Simulation summary

W₀.₇₅Mo₀.₂₅Te₂/HfS₂ vdW heterojunction by r2SCAN+rVV10 with HSE06 band edges (remark: unreliable, as it has next to no gap) -> conduction band offset of W0.75Mo0.25Te2 with respect to HfS2 1.15 eV
GaAs(111)B/GaGeTe(0001) by r2SCAN+rVV10 -> ideal work of separation 0.362 J m-2, shortest film–substrate distance 2.72 Å, interface dipole 0.895 eV
Pnma Co2Si(100) on P63mc CdS(11-20) by r2SCAN+rVV10 with HSE06 band edges (remark: this method failed a lab check: a barrier's change between two metals on one substrate) -> n-type Schottky barrier height 0.117 eV, p-type Schottky barrier height 2.07 eV
Rh₃Si₄ (space group Pnma) by r2SCAN -> compression modulus 196 GPa
Pm-3m CsCl(110) on P3221 SiO2(10-11), fit 2 by r2SCAN+rVV10 -> shortest film–substrate distance 2.12 Å
Au(111)/Sc₂Si₂O₇(111) (thortveitite structure) by r2SCAN+rVV10 (remark: this method failed a lab check: a work of adhesion's change between two substrates) -> ideal work of separation 0.590 J m-2, metal–substrate work of adhesion W_a (not exceeding 2σ_metal) 0.595 J m-2, contact angle 121 °
Ibam Na3AgO2(001) on Pnma CaTiO3(010) by r2SCAN+rVV10 -> ideal work of separation 1.68 J m-2, shortest film–substrate distance 2.07 Å, interface dipole -4.25 eV
ZnSnF₆(011̄2) on trigonal Si₃N₄(101̄0) by r2SCAN+rVV10 with HSE06 band edges -> valence band offset of ZnSnF₆ with respect to Si₃N₄ -2.34 eV, conduction band offset of ZnSnF₆ with respect to Si₃N₄ -2.16 eV
Zr₂Ge₂SbTe (space group P4mm) by r2SCAN+rVV10 -> density 7.52 g/cm³, formation energy ΔE_cp relative to the most competing phases 14 meV/atom, E_coh 5.02 eV per atom, DOS(E_F) 0.28 per eV per atom
Sr₃BiN(110)/NiSi₃P₄(102) by r2SCAN+rVV10 -> ideal work of separation 0.864 J m-2, shortest film–substrate distance 3.04 Å, interface dipole -3.21 eV
P-4m2 AlInP2(112) [zincblende (110)] on P42/mnm ZnF2(100) by r2SCAN+rVV10 with HSE06 band edges -> valence band offset of AlInP₂ with respect to ZnF₂ 4.58 eV, conduction band offset of AlInP₂ with respect to ZnF₂ 0.609 eV
film of Hf on GaSb(100) by r2SCAN -> energy per unit interface area -0.0127 J m-2
Rb₂O(111) on MoO₃(100) by r2SCAN+rVV10 with HSE06 band edges -> valence band offset of Rb₂O with respect to MoO₃ 2.26 eV, conduction band offset of Rb₂O with respect to MoO₃ 1.80 eV
ScNbO₄(010) on TeO₃(011̄2) by r2SCAN+rVV10 with HSE06 band edges -> valence band offset of ScNbO₄ with respect to TeO₃ 0.946 eV, conduction band offset of ScNbO₄ with respect to TeO₃ 2.93 eV
PbTi₃O₇(100)/Ta₃N₅(001) by r2SCAN+rVV10 -> ideal work of separation 1.60 J m-2, shortest film–substrate distance 2.03 Å, interface dipole -1.64 eV
YTaO₄(001) contacted by NbGa₃(112) by r2SCAN+rVV10 with HSE06 band edges (remark: this method failed a lab check: a barrier's change between two metals on one substrate) -> n-type Schottky barrier height 1.51 eV, p-type Schottky barrier height 4.13 eV
hexagonal MoS₂(0001) on Mg₂Sn(111) by r2SCAN+rVV10 with HSE06 band edges -> valence band offset of MoS₂ with respect to Mg₂Sn -1.37 eV, conduction band offset of MoS₂ with respect to Mg₂Sn 0.0381 eV
MoSi₂(001)/RuSi(100) by r2SCAN+rVV10 -> shortest film–substrate distance 2.26 Å, interface dipole -0.0193 eV
NiTe₂(0001)/Ge(111) by r2SCAN+rVV10 -> shortest film–substrate distance 2.68 Å
Sb2Te3 on phosphorene by r2SCAN+rVV10 -> binding energy per unit area 17.4 meV Å⁻², interlayer distance d 3.44 Å, interface dipole -0.0956 eV
Sc4HfN5 (space group Immm) by r2SCAN -> magnetic moment 0.00 μ_B/atom
junction between AlP0.625As0.375 and Al0.375Ga0.625As0.8125P0.1875, (001) orientation, at the in-plane lattice constant of AlP0.625As0.375 by HSE06 with spin–orbit coupling -> conduction band offset of Al0.375Ga0.625As0.8125P0.1875 with respect to AlP0.625As0.375 0.387 eV, valence band offset of AlP0.625As0.375 with respect to Al0.375Ga0.625As0.8125P0.1875 -0.649 eV, calculated band gap E_g of AlP0.625As0.375 2.08 eV, calculated band gap E_g of Al₀.₃₇₅Ga₀.₆₂₅As₀.₈₁₂₅P₀.₁₈₇₅ 1.82 eV
YOBr on SbI3 by r2SCAN+rVV10 -> binding energy per unit area 9.40 meV Å⁻², interlayer distance d 3.67 Å, interface dipole -0.0328 eV
Nb₃B₄(001)/AlN(101̄0) by r2SCAN+rVV10 -> shortest film–substrate distance 2.44 Å, interface dipole 0.770 eV